Simulation summary

Within r2SCAN+U+rVV10, römerite (Fe3(SO4)4·14H2O) is found to have a distance to the next valence band of its spin of 2.49 eV and a distance to the valence top of the other spin of 1.71 eV. Within r²SCAN, monoclinic wolframite-type WCuO4 is found to have a distance to the next valence band of its spin of 0.00 eV.